First-principles data

We ran r²SCAN on the bound F–vacancy pair, with the vacancy on the Hf site, in hafnium monocarbide (Fm-3m, #225) (V_Hf-trapped F, 5 Hf/1 C coordination, host C relaxed away from lattice sites, V_Hf formation counted, referenced to F2(g) and pure Hf) (remark: not checked against measurements) and found that its solution energy (without zero-point energy) is 3.69 eV and its solution energy (with zero-point energy) is 3.71 eV.

When the reaction MgCl* + F* → Mg vacancy + MgFCl(g) at a top Mg atom (originally bonded to 3 O and 3 F) on fluorinated MgO(111), with 13.1 F per nm² (1.22 nm² cell) is calculated with RPBE//r²SCAN+rVV10 (remark: not checked against measurements), the desorption energy of the etch product is 4.00 eV.

We ran r²SCAN on a Ga atom (bonded to 4 O; 3.50 Å from the defect) at interstitial H (charge -1; as a hydroxyl; nearest metals Ga at 2.2 Å, In at 2.6 Å, Ga at 2.8 Å, Ga at 2.8 Å and Ga at 3.1 Å) in a-InGaO (In:Ga = 1:5) (remark: not checked against measurements; a learned potential made the glass; metals trap two of the electrons, and in HSE06 such forms are almost never as stable as charge +1; includes a lasting rearrangement of the glass; without the cell's charged background, about 0.2 eV higher per unit of positive charge; with the core hole its sign may differ) and found that its initial-state Ga 1s binding-energy shift (relative to its element's mean in the defect-free film) is 0.07 eV and its initial-state Ga 1s binding-energy shift (relative to the same atom without the defect) is 0.30 eV.

When a Zn atom (bonded to 5 O at 1.98 to 2.20 Å) in non-crystalline In–Ga–Zn oxide with [In]:[Ga]:[Zn] = 2:1:3 (sample 4, generated by quenching, no defect introduced) is calculated with HSE06 on r²SCAN geometries (remark: such values missed their lab check; a learned potential made the glass), the quadrupole coupling C_Q of ⁶⁷Zn is -13.5 MHz.

When cobalt monoaluminide (Pm-3m, #221) (uniaxial deformation normal to the (110) planes, Poisson effect suppressed) is calculated with r²SCAN (remark: run without spin, though a magnetic state lies lower at the highest stress), the volume change (at 1.2% tensile strain) is 1.2 %, the volume change (at 3% tensile strain) is 3.0 %, the volume change (at 6% tensile strain) is 6.0 %, the volume change (at 9% tensile strain) is 9.0 % and the volume change (at 12% tensile strain) is 12.0 %.

We ran r²SCAN on the C_{N}–Vac_{N} center in β-trisilicon tetranitride (at N sites with 3 Si neighbors (average 1.73 Å) and 3 Si neighbors (average 1.74 Å), spin moment 1 μB in the -1 charge state and 0 μB in the -2 charge state, with the -2 charge state in a metastable structure) (remark: the pair isn't bound at some charges; such energies were too low in their lab check) and found that its vertical emission energy if radiative (electron capture at charge -1) is 0.60 eV, its vertical photoionization energy (electron release from charge -2) is 2.73 eV, its vertical emission energy if radiative (hole capture at charge -2) is 2.26 eV and its vertical photoionization energy (hole release from charge -1) is 4.39 eV.

We ran optB88-vdW//rev-vdW-DF2 on Ru(PF3)3(a) → Ru(PF3)2(a) + PF3(a), RuAl(110), Al/Ru termination (remark: this method puts whole depositions too far uphill; a pose with a barely broken bond is lower) and found that its reaction energy (each species adsorbed separately) is -0.58 eV.

We ran rev-vdW-DF2 on the reaction SiH3Cl* → SiH3* + Cl* on Si-terminated NbSi2(10-12) precovered with 7.8 CH3O per nm² (1.53 nm² cell) (remark: this method missed its lab check on clean surfaces' barriers; the surface itself rearranges; the layer rearranges into a higher form than its reference, and a lower one may exist; the saddle has no imaginary mode on a rigid slab; the barrier may be too low, as DFT didn't follow the whole path) and found that its reverse activation barrier from the separately adsorbed products is 1.43 eV.

When a Ni_{i} center in zircon (ZrSiO4) (dopant-favourable growth limit, μ_Ni − μ_Ni(elemental) = 0 eV) is calculated with r²SCAN with HSE06 band edges (remark: a lower state may be missing; an unsure finite-size correction; not checked against measurements), the formation energy with Fermi level at valence band top (charge +3) is -4.41 eV.

When an intermediate of the gas-phase ligand exchange Co(acac)2 + BCl3 → Co(acac)Cl + BCl2OC(CH3)(CHC(CH3)(O)) (quartet, with both the old and the new bonds; acac: acetylacetonate) is calculated with ωB97X-D3(BJ), the B-O distance (bond that the reaction forms) is 1.48 Å and the B-O Mayer bond order (bond that the reaction forms) is 0.77.

When an O vacancy (3.9 Å into the amorphous SiO2 from the electrode's outer plane; nearest its centre are Si at 1.2 Å, Si at 1.5 Å and O at 2.4 Å) in a stack of amorphous SiO2 between TaN(001) electrodes with 4.0 more O per nm² is calculated with PBEsol on r²SCAN geometries (remark: atoms' shifts narrowly missed their lab check; one small model of the interface), the initial-state O 1s binding-energy shift caused by the defect (one atom 3.8 Å from the defect's centre) is -0.04 eV, the initial-state Si 2p binding-energy shift caused by the defect (one atom 4.0 Å from the defect's centre, the lower in value of 2 sorts there) is -0.04 eV, the initial-state Si 2p binding-energy shift caused by the defect (one atom 4.0 Å from the defect's centre, the higher in value of 2 sorts there) is 0.03 eV and the initial-state O 1s binding-energy shift caused by the defect (one atom 4.0 Å from the defect's centre) is 0.02 eV.

We ran r²SCAN ΔSCF on r²SCAN+rVV10 geometries on an In atom (in C2H6In; bonded to 2 C, and to 2 Ge of the surface) of the adsorbed product of the step InMe3 → InMe2* + Me* on bare Ge(100), with buckled dimers (p(2×2)) (coverage 0.78 per nm²) (remark: its lab check passed, but had no case like this; its calibration, in a metal, may not carry over; the product may have lower forms) and found that its core-level In 3d5/2 binding energy (from the vacuum level of the adsorbate-free surface, calibrated to one measured line) is 448.60 eV.

We ran LDA on r²SCAN+rVV10 geometries on (111)-oriented polar orthorhombic ZrO2 (space group Pca2_1) between short-circuited (0001)-oriented ruthenium electrodes (6 cation planes thick, hcp Ru strained to fit the film, abrupt single-domain model, polarization counted from cubic fluorite, with 1 O removed for each outermost cation at its top interface) (remark: not checked against measurements) and found that its difference between the polarities in the two interfaces' mean electron barrier (polarized up minus down) is -0.21 eV and its energy difference between the polarities (polarized up minus down) is 0.27 J/m².

When an O atom (bonded to 1 In and 2 Ga; 2.88 Å from the defect) at an O vacancy (charge 0; the missing O was bonded to 2 In and 1 Ga; nearest metals Ga at 1.6 Å, In at 1.8 Å, In at 2.5 Å, In at 3.3 Å and In at 3.5 Å) in amorphous In-Ga-Zn oxide (In:Ga:Zn = 4:1:1) is calculated with r²SCAN (remark: such values missed their lab check; a learned potential made the glass), the quadrupole coupling C_Q of ¹⁷O is 4.87 MHz and the field-gradient asymmetry η is 0.56.

When the reaction O-H* + Sb(OEt)3 → O-Sb(OEt)2* + EtOH (first ligand exchange) on hydroxylated monoclinic HfO2(-111) with 2.3×10¹⁴ cm⁻² terminal and 2.3×10¹⁴ cm⁻² bridging OH groups (lateral cell area of 1.31 nm²) is calculated with transition-state theory on rev-vdW-DF2//r²SCAN+rVV10 (remark: r2SCAN+rVV10 missed its lab check on barriers; crowded by its periodic images; other bonds change too; the products lie above the transition state; the saddle may be that of another motion), the log10 of the rate constant of crossing the barrier in s⁻¹ (from the adsorbed state, 100 °C) is 6.2, the log10 of the rate constant of crossing the barrier in s⁻¹ (from the adsorbed state, 200 °C) is 7.8, the log10 of the rate constant of crossing the barrier in s⁻¹ (from the adsorbed state, 300 °C) is 8.8 and the log10 of the rate constant of crossing the barrier in s⁻¹ (from the adsorbed state, 400 °C) is 9.6.

We ran r²SCAN on r²SCAN+rVV10 geometries on a Si atom (bonded to 3 O and C) of intact adsorbed SiMe(OMe)3 on bare Cu(111) (coverage 1.14 per nm²) and found that its Bader charge of Si (ground state) is 3.09 e.

When Bi on Al's site in Ni2Al3 (P-3m1) (the lowest of the inequivalent sites, rich limits set by the pure elements or spontaneous vacancies, ignoring other compounds) is calculated with PBEsol on r²SCAN geometries (remark: not checked against measurements), the solution energy (Ni-rich, Bi from bulk Bi) is 0.76 eV and the solution energy (Al-rich, Bi from bulk Bi) is 1.80 eV.

We ran HISS on a Ge_{P} center in cubic indium(III) phosphide (F-43m, #216) (overall spin moment 1 μB when the defect charge is 0, 0 μB when it is -1) (remark: this method missed its lab check) and found that its transition level above valence band (0/-1) is 0.38 eV and its transition level below conduction band (0/-1) is 1.35 eV. In the lab, InP (zincblende, F-43m) shows a defect level above the valence band of 210 meV (for Ge, deep acceptor).

When a Sc_{C} center in 4H-carborundum (Sc_C(h) in 4H, charge state +3, 2 unpaired e⁻, off-center, interstitial–vacancy-pair-like, phonon scattering by free carriers omitted, N = 1×10^20 cm^-3, orientationally averaged) is calculated with r²SCAN + T-matrix and Boltzmann transport (remark: this method missed its lab check on dopants that give free carriers; the defect's scattering is probably a little low; leaves out scattering by the defect's spin or reorientation), the lattice thermal conductivity at 200 K is 232 W/(m K), the lattice thermal conductivity at 400 K is 105 W/(m K) and the lattice thermal conductivity at 600 K is 74.1 W/(m K).

When a rutile TiO2 supercell (8 formula units) containing 1 oxygen vacancy and 2 La substituting for Ti (energetically preferred among sampled configurations, (110) thin film coherent with SnO2, P1 structure, axes a ≤ b of the rutile parent cell) is calculated with r²SCAN+rVV10 (remark: not checked against measurements; the rutile cell is probably only metastable; the rutile cell is partly reconstructed; functionals disagree on how polar it is; for one orientation of the dopants; the film keeps a shear from its dopants' order; undoped rutile TiO2 comes out much too soft; includes local shifts around the defects), the ionic polarization from formal charges is 8.9 μC/cm².

When an ordered monolayer of the phosphonic acid C11H26NO3P (R-PO(OH)2 → RPO3H* + H*, R = 11-aminoundecyl, H* on a surface anion) on bare SnO2(110) in the rutile structure (3.11 molecules/nm², 2 per cell) is calculated with r²SCAN+rVV10 on rev-vdW-DF2 geometries (remark: this kind of calculation missed its lab check; sensitive to the slab's thickness; such changes were mostly too negative; a proton has passed between the heads, so the equation gives their average form), the change in work function on coating (the step in the vacuum level, with no band bending) is -1.40 eV.

We ran rev-vdW-DF2 on the band of the symmetric C-H stretch of CH3 bonded to three Ru (one mode per cell) at the reacting site after the step NMe2* → NMe* + CH3* (earlier: NMe2 is adsorbed alone) on clean Ru(0001) (A_cell = 1.0 nm²) (remark: such values missed their lab check in r2SCAN+rVV10; the product may have lower forms) and found that its harmonic wavenumber is 2696 cm-1.

When a Si atom (in H4Si2; bonded to 2 H and Si, and to O of the surface; one of 2 alike) of reacted Si2H6 (split into H4Si2 (on O and Zn) and 2 × H (on Zn)) on bare wurtzite ZnO(10-10) (coverage 0.75 per nm²) is calculated with r²SCAN on r²SCAN+rVV10 geometries (remark: other products may be lower), the Bader charge of Si (ground state) is 2.10 e, the Bader charge of Si (with the core hole, counting its charge) is 1.22 e, the adsorbate's gain of Bader electrons with the core hole (which overstates the charge transfer) is 0.47 and the range of the initial-state Si 2p3/2 shifts over the like atoms (highest less lowest) is 0.14 eV.

We ran PBE0-D3(BJ)//ωB97X-D3(BJ) on the exchange reaction MoO2Cl2(g) + BBr3(g) → MoO2BrCl(g) + BBr2Cl(g) (remark: not checked against measurements) and found that its transition-state enthalpy at 298 K (relative to the separated reactants, singlet path, step 1 of 2) is 27.9 kJ/mol.

We ran rev-vdW-DF2 on an ordered monolayer of the alcohol C8H18O (R-OH → RO* + ½ H2, R = octyl) on clean Pt(111) (3.75 molecules/nm², 1 per cell) and found that its number of gauche bonds in the tails is 0 per cell, its mean number of bonds to the surface is 1 per molecule and its bond length from the molecule's O to the surface's Pt is 2.00 Å.

We ran r²SCAN on an In atom (neighbours O at 2.05, 2.08, 2.12, 2.17 and 2.18 Å; nearest metal In at 3.25 Å; 2.64 Å from the defect) at an O vacancy (charge +2; the missing O was bonded to 4 In; nearest metals In at 2.5 Å, In at 2.6 Å, In at 2.7 Å, In at 2.8 Å and Ga at 2.9 Å) in a-InGaO (In:Ga = 3:1) (remark: not checked against measurements; a learned potential made the glass; without the cell's charged background, about 0.2 eV higher per unit of positive charge; with the core hole its sign may differ) and found that its initial-state In 1s binding-energy shift (relative to its element's mean in the defect-free film) is 0.11 eV and its initial-state In 1s binding-energy shift (relative to the same atom without the defect) is 0.46 eV.

When a Zn atom (with a share of the trapped electrons; neighbours O at 1.96, 2.01 and 2.04 Å; nearest metal Ga at 2.54 Å; 2.29 Å from the defect) at interstitial H (charge -1; as a hydroxyl; nearest metals Zn at 2.3 Å, Ga at 2.3 Å, Ga at 2.4 Å, Ga at 2.7 Å and Ga at 3.0 Å) in a-GaZnO (Ga:Zn = 5:1) is calculated with LAK on r²SCAN geometries (remark: such values missed their lab check; a learned potential made the glass; metals trap two of the electrons; includes a lasting rearrangement of the glass; the sign means little, as η is near 1), the quadrupole coupling C_Q of ⁶⁷Zn is 17.1 MHz and the field-gradient asymmetry η is 0.99.

We ran r²SCAN-D4//rev-vdW-DF2 on solid Fe(C9H14P)(C5H5) (C9H14P has SMILES CC(C)(C)[PH+]=C1C=CC=C1) (P212121 molecular crystal, primitive cell of 4 formula units) (remark: the same calculation in rev-vdW-DF2 missed its lab check on differences between like compounds; melting and decomposition are ignored; this method overstates metal-organics' vapor pressures, on average over tenfold) and found that its log10 of the vapor pressure in Pa (25 °C) is 0.8, its log10 of the vapor pressure in Pa (50 °C) is 2.1, its log10 of the vapor pressure in Pa (100 °C) is 4.0, its log10 of the vapor pressure in Pa (150 °C) is 5.5 and its sublimation temperature at a vapor pressure of 1 Torr is 324 K.

When SiHN(C(CH3)(NCH(CH3)2))(CH(CH3)2)* decomposition to SiH* and iPr-amd* on CoSi2(110) with Co/Si termination (iPr-amd: N,N'-diisopropylacetamidinate) is calculated with rev-vdW-DF2 (remark: the barrier may be too low, as DFT didn't follow the whole path), the N-Si distance in the transition state (breaking bond) is 2.56 Å, the magnitude of the transition state's imaginary frequency (rigid slab) is 115 cm-1, the net Bader charge on the adsorbate in the transition state is -0.41 e and the zero-point correction to the forward barrier is -0.02 eV.

We ran r²SCAN on a single N atom inserted into amorphous TaC (mean of the per-cell values) (remark: not checked against measurements; the glass itself settled at a site, which makes this unsure; a cell of the glass isn't fully settled; the settled glass's own saddles weren't calculated, which makes the barrier unsure; a most stable site has a host atom moved to another place, and a lower one may have been missed; the chain of hops may not join up in DFT; a site's energy may be too low, if the glass itself settled; an unconverged hop may be higher; a learned potential made the glass) and found that its zero-point correction to the activation energy of diffusion is 0.00 eV.

When the product complex of the gas-phase protolysis Ir(Me-amd)(CO)2 + HI → IrI(CO)2 + HMe-amd (singlet; HMe-amd: N,N'-dimethylacetamidine, Me-amd: N,N'-dimethylacetamidinate) is calculated with PW6B95-D3(BJ)//ωB97X-D3(BJ) (remark: not checked against measurements), the enthalpy at 298 K relative to the separated reactants is -153.2 kJ/mol.

When La on Hf's site next to Mg on Hf's site in HfZrO4 (Pc) (an ordered alloy, in its lowest form at each charge) is calculated with HSE06 (remark: the pair may not be bound; not checked against measurements), the relaxation volume (charge -3, Fermi level at the valence band top) is 16.2 Å³, the relaxation volume (charge -3, Fermi level at the conduction band bottom) is 11.0 Å³, the slope of the formation energy with tensile biaxial strain in the (001) plane (charge -3, Fermi level at the valence band top) is -264 meV/% and the slope of the formation energy with tensile strain under uniaxial stress along [100] (charge -3, Fermi level at the valence band top) is -2 meV/%.